Simulation summary

RPBE run on diamond-cubic Ge [Fd-3m], interstitial O, at the measured lattice, charge 0, C1 but nearly C2 symmetry finished: average O–Ge bond length (2 bonds of the defect O, 64-site supercell, single k-point) = 1.799 angstrom